First-principles data

[r²SCAN, intrinsic part, bands filled at 300 K] W3Ge2 (I4/mmm): spin Hall conductivity (r2SCAN) = -992 ħ/e S/cm, σ_SH (r2SCAN, spin ∥ spin current) = 177 ħ/e S/cm
[r²SCAN, intrinsic part, bands filled at 300 K] Hf₄Ta₈Sb₃As (Cm): spin Hall conductivity (r2SCAN) = -842 ħ/e S/cm, σ_SH (r2SCAN, spin ∥ spin current) = 429 ħ/e S/cm
[r²SCAN, intrinsic part, bands filled at 300 K] tantalum beryllium aluminum carbide (Ta₃Be₂AlC) (Fd-3m): spin Hall conductivity (r2SCAN) = -1559 ħ/e S/cm, σ_SH (r2SCAN, spin ∥ spin current) = 0 ħ/e S/cm
[r²SCAN, intrinsic part, bands filled at 300 K] FeB-type HfSi (Pnma): spin Hall conductivity (r2SCAN) = -1003 ħ/e S/cm, σ_SH (r2SCAN, spin ∥ spin current) = 162 ħ/e S/cm
[r²SCAN, intrinsic part, bands filled at 300 K] bismuth iridium oxide (Bi₂Ir₂O₇) (Fd-3m): spin Hall conductivity (r2SCAN) = -145 ħ/e S/cm, σ_SH (r2SCAN, spin ∥ spin current) = 0 ħ/e S/cm
[r²SCAN, intrinsic part, bands filled at 300 K] D024 ZrPt₃ (P6₃/mmc): spin Hall conductivity (r2SCAN) = 52 ħ/e S/cm
[r²SCAN, intrinsic part, bands filled at 300 K] mercury lead antimonide (HgPbSb) (P-6m2): spin Hall conductivity (r2SCAN) = 348 ħ/e S/cm, σ_SH (r2SCAN, spin ∥ spin current) = 127 ħ/e S/cm
[r²SCAN, intrinsic part, bands filled at 300 K] Ti-W-Al compound Ti₂WAl (P4/mmm): spin Hall conductivity (r2SCAN) = 93 ħ/e S/cm, σ_SH (r2SCAN, spin ∥ spin current) = 36 ħ/e S/cm
[r²SCAN, intrinsic part, bands filled at 300 K] HgPt2Se3 (P-3m1): spin Hall conductivity (r2SCAN) = -43 ħ/e S/cm
[r²SCAN, intrinsic part, bands filled at 300 K] sodium platinum antimonide (Na₂Pt₃Sb) (P6₃/mmc): spin Hall conductivity (r2SCAN) = 267 ħ/e S/cm, σ_SH (r2SCAN, spin ∥ spin current) = 299 ħ/e S/cm
[r²SCAN, intrinsic part, bands filled at 300 K] Ba4Pt9Au3 (R-3m): spin Hall conductivity (r2SCAN) = 687 ħ/e S/cm, σ_SH (r2SCAN, spin ∥ spin current) = 1094 ħ/e S/cm
[r²SCAN, intrinsic part, bands filled at 300 K] hafnium tungsten telluride (Hf₂WTe₂) (I4/mmm): spin Hall conductivity (r2SCAN) = -379 ħ/e S/cm, σ_SH (r2SCAN, spin ∥ spin current) = 262 ħ/e S/cm
[r²SCAN, intrinsic part, bands filled at 300 K] Hf₂NH₂ (P-3m1): spin Hall conductivity (r2SCAN) = -478 ħ/e S/cm, σ_SH (r2SCAN, spin ∥ spin current) = 37 ħ/e S/cm
[r²SCAN, intrinsic part, bands filled at 300 K] Hf-Ta-Mo-Ga compound HfTa₈MoGa₂ (Cccm): spin Hall conductivity (r2SCAN) = -524 ħ/e S/cm, σ_SH (r2SCAN, spin ∥ spin current) = 275 ħ/e S/cm
[r²SCAN, intrinsic part, bands filled at 300 K] Pt5AsSe3 (Pc): spin Hall conductivity (r2SCAN) = 238 ħ/e S/cm, σ_SH (r2SCAN, spin ∥ spin current) = 433 ħ/e S/cm
[r²SCAN, intrinsic part, bands filled at 300 K] Ba-Pt-In compound Ba₄Pt₁₁In (R-3m): spin Hall conductivity (r2SCAN) = 794 ħ/e S/cm, σ_SH (r2SCAN, spin ∥ spin current) = 1338 ħ/e S/cm
[r²SCAN, intrinsic part, bands filled at 300 K] bismuth niobium oxide (Bi₂Nb₃O₆) (P-62m): spin Hall conductivity (r2SCAN) = 247 ħ/e S/cm, σ_SH (r2SCAN, spin ∥ spin current) = 275 ħ/e S/cm
[r²SCAN, intrinsic part, bands filled at 300 K] bismuth tin telluride (BiSn₂Te₃) (Cmcm): spin Hall conductivity (r2SCAN) = 2 ħ/e S/cm, σ_SH (r2SCAN, spin ∥ spin current) = 160 ħ/e S/cm